DFT results

r²SCAN gives hexagonal YCo3Ge2 (P6/mmm) a crystallographic density D_x of 7.96 g/cm³, an energy above the convex hull of competing phases of 115 meV per atom, a cohesive energy of 4.69 eV atom⁻¹ and a N(E_F) of 0.39 per eV per atom. r²SCAN predicts that a (001)-oriented surface of orthorhombic strontium metaborate (Pbcn) has a surface energy of 0.38 J m⁻². r²SCAN predicts that Ba7Ti32TeO72 (Amm2) has a calculated band gap of 1.54 eV. r²SCAN gives the (210) surface of Be2GeSiN4 (Pc) a surface energy of 2.28 J m⁻². HSE gives CsTh2I5 (P-1) a calculated E_g (direct) of 0.64 eV. r²SCAN predicts that orthorhombic Sc2ZrNi4Si4 (Immm) has a crystallographic density D_x of 5.68 g/cm³, an energy above the convex hull of competing phases of -3 meV per atom, a cohesive energy of 5.52 eV atom⁻¹ and a N(E_F) of 0.52 per eV per atom. r2SCAN+rVV10 predicts that cubic Ir3In3As4 (Im-3m) has a rigidity modulus of 73 GPa and an E-modulus of 188 GPa. r2SCANh predicts that rhombohedral aluminium chromate (R-3) has a magnetic moment per atom of 0.00 Bohr magnetons per atom.